TiSe (Pnma, orthorhombic)
functional: TASK
theoretical energy band gap: 0.00 eV

CaLaPt4In2 (P-6m2), (11-20) surface, 4.6 Å film
functional: r²SCAN
work function Φ: 3.53 eV

Sr4Cu4Bi3Sb (Imm2, orthorhombic)
functional: PET-OMat-S (machine-learned potential)
average volume per atom: 27.8 A^3/atom

NiSe (P-3m1, trigonal)
functional: r²SCAN+rVV10
a-axis lattice constant: 3.726 Å
c: 6.134 Å

Ti5WRu6, (001) slab, t_film ≈ 13 Å, surface ∥ parent {110}_cubic, outermost Ru → Ir
functional: optB88-vdW
mean density of states in a window of roughly ±0.2 eV centred on EF: 0.497 states/eV per atom

WC-type ZrSe, neutral antisite selenium on the zirconium sublattice, Se-rich limit, 54-atom supercell
functional: MACE-MPA-0 (machine-learned potential)
remark: doubtful
E_form: 0.10 eV

Cd2Si2PAs3 (C2, monoclinic), substitutional selenium on the phosphorus site, substituted fraction x = 1/4
functional: r²SCAN
substitution energy: 0.77 eV

Cs3KAu2P2 (Pm, monoclinic), neutral vacancy on the gold sublattice, 32-atom supercell
functional: r²SCAN
average outward relaxation of the first-neighbor shell around the defect: 0.132 Å
max. displacement of host atoms: 0.277 Å

SrMgAl2Si2 (P-3m1)
functional: LDA
mean density of states in a window of roughly ±0.4 eV centred on EF: 0.296 states/eV per atom

RhSn2 (Fm-3m, cubic), substitutional bismuth on the tin site, substituted fraction x = 1/16
functional: r²SCAN
mean density of states in a window of roughly ±0.4 eV centred on EF: 0.351 states/eV per atom

ZrSnS4 (P1, triclinic)
functional: HSE06+D3(BJ)
theoretical largest eigenvalue gap in the neighborhood of the Fermi level: 0.833 eV
theoretical energy separation between the highest filled and lowest empty states: 0.833 eV

SrNi2P2 (I4/mmm), (100) surface, 11.7 Å film
functional: HSE06
work function Φ: 3.66 eV

MgY2Cu2 (P4/mbm, tetragonal), neutral yttrium self-interstitial, 30-site supercell, all Δμ = 0 relative to the elemental phases
functional: HSE06
remark: doubtful: it includes the strain energy of another functional's geometry
E_form: 1.66 eV

Fe7Co (Pmmm), Au substituting for Co, 1 in 4
functional: MACE-MPA-0 (machine-learned potential)
substitution energy: 1.21 eV

L12 Pt3Sn (Pm-3m, cubic), substitutional gold on the platinum site, 8.33% Au-doped
functional: r²SCAN
mean density of states in a window of roughly ±0.4 eV centred on EF: 0.287 states/eV per atom

La6TaO12 (R-3), neutral H interstitial, 38-atom cell, from the pure elements
functional: HSE06
remark: doubtful: it includes the strain energy of another functional's geometry
E_form: -2.99 eV

LuHOSe (P2_1/m, monoclinic)
functional: PBEsol
incompressibility: 71 GPa

Ni7Cu2 (P-62m, hexagonal)
functional: MACE-MPA-0 (machine-learned potential)
remark: without LO-TO splitting
highest optical phonon frequency at Γ: 276 cm-1

InSbTe2 (P4/mmm, tetragonal), neutral vacancy on the antimony sublattice, 32-site supercell, all Δμ = 0 relative to the elemental phases
functional: LDA
remark: doubtful
E_form: 0.06 eV

InAl3As3Sb (P3m1, trigonal), neutral antisite arsenic on the antimony sublattice, 32-atom supercell
functional: HSE06
average outward relaxation of the first-neighbor shell around the defect: -0.126 Å
max. displacement of host atoms: 0.146 Å

B-Ta2O5, (001) slab, film 5.4 angstroms in thickness
functional: HSEsol
ionization potential (IP): 8.66 eV

palmierite-type Ba3Nb2O8 (R-3m, rhombohedral), substitutional germanium on the niobium site, substituted fraction x = 1/4
functional: r²SCAN
substitution energy: 6.13 eV

TlInSe, (100) slab, approximately 11 Å thick, indexed in the ordered unit cell, with K on the outermost Tl sites
functional: HSE06
theoretical energy band gap: 0.61 eV

MgHf2Ir3 (P4/mmm, tetragonal), (110) slab, film 8.9 angstroms in thickness
functional: HSE06
remark: doubtful: it includes the strain energy of another functional's geometry
surface energy γ: 1.96 J/m^2

Cd7STe6 (R3m, rhombohedral), neutral antisite tellurium on the cadmium sublattice (site 5 of 7), 42-atom supercell
functional: HSE06
average outward relaxation of the first-neighbor shell around the defect: 0.117 Å
max. displacement of host atoms: 0.494 Å

Ti3NiAl6 (Amm2, orthorhombic)
functional: r²SCAN
enthalpy of formation: -0.34 eV atom⁻¹

Cs4RbCuSb2 (R-3m, rhombohedral), (10-10) slab, film 9.1 angstroms in thickness
functional: r²SCAN
remark: doubtful: the gap is so narrow that the bands may be crossed or inverted
theoretical energy band gap: 0.06 eV

In7P2Sb5 (Cm, monoclinic), neutral vacancy on the indium sublattice (site 7 of 7), 42-atom supercell
functional: HSE06
remark: doubtful
net spin magnetisation per cell: 0.500 Bohr magnetons
largest single-site spin moment (m_max): 0.337 Bohr magnetons

Sn2PtSe6 (P-31m, trigonal), nanosheet, number of layers: 1
functional: HSE06
theoretical direct gap Eg,dir: 2.247 eV

Hf4VN4 (I4/m, tetragonal), (110) slab, film 9.8 angstroms in thickness
functional: PBEsol
mean density of states in a window of roughly ±0.2 eV centred on EF: 0.476 states/eV per atom

Ga3AlBAs5 (Imm2, orthorhombic), (100) slab, film 3.8 angstroms in thickness
functional: r²SCAN
nearest-neighbor distance averaged over all atoms: 2.280 Å
extent of the slab's atomic coordinates along the surface normal: 5.273 Å
shortest interatomic distance d_min: 1.980 Å

Fe4ZnGa (C2/m), (100) surface, 10.5 Å film
functional: r²SCAN
theoretical energy band gap: 0.00 eV